| Crystal | Space group | System | Method | Remark | Substitution energy [eV] |
|---|---|---|---|---|---|
| Ge3 La1 Ni1 | I4mm | Si substituting for Ge (Si_Ge) (5-fold site), 1 in every 15 substituted | r2SCAN | - | 0.0 |
| Y3Sc4N7 | R-3m | Zr substituting for Y (site 1 of 2), 1 in 9 | r2SCAN+D3(BJ) | - | -0.8 |
| Ca1 La1 P2 Pd5 | P4/mmm | Y substituting for La (Y_La), 1 in every 4 substituted | r2SCAN | - | 0.1 |
| Fe8 Ti1 Y3 | Cm | Zn substituting for Fe (Zn_Fe) (site 2 of 4), 1 in every 24 substituted | PBEsol | doubtful | 0.0 |